Computed values

* hafnium niobium carbide (HfNbC2) (R-3m), +2% (11-20) biaxial strain: r2SCAN λ 0.758, electron mean free path at 300 K 3.942 nm